According to r²SCAN+rVV10, FeOTe [Pmma] (remark: metallic, and in good metals electrons carry most of the heat) has a K/μ of 1.96, a longitudinal sound velocity of 5.06 km/s, a transverse acoustic velocity of 2.79 km/s, an average sound speed v_avg of 3.11 km/s, a Debye temperature (ΘD) of 362 K and a glass limit of κ_lat of 0.90 W/m·K.
At the r²SCAN level, CaBi7Ti6O24 [P1] shows a K/μ of 1.59, a longitudinal sound velocity of 4.66 km/s, a transverse acoustic velocity of 2.73 km/s, an average sound speed v_avg of 3.02 km/s, a Debye temperature (ΘD) of 385 K and a glass limit of κ_lat of 1.0 W/m·K.
At the r²SCAN level, Ti2NiAl3 [P63/mmc] (remark: metallic, and in good metals electrons carry most of the heat) shows a K/μ of 1.31, a longitudinal sound velocity of 7.81 km/s, a transverse acoustic velocity of 4.80 km/s, an average sound speed v_avg of 5.30 km/s, a Debye temperature (ΘD) of 642 K and a glass limit of κ_lat of 1.6 W/m·K.
At the r²SCAN level, LaMgSn6 [P4/mmm] (remark: metallic, and in good metals electrons carry most of the heat) shows a K/μ of 2.67, a longitudinal sound velocity of 3.50 km/s, a transverse acoustic velocity of 1.75 km/s, an average sound speed v_avg of 1.96 km/s, a Debye temperature (ΘD) of 196 K and a glass limit of κ_lat of 0.44 W/m·K.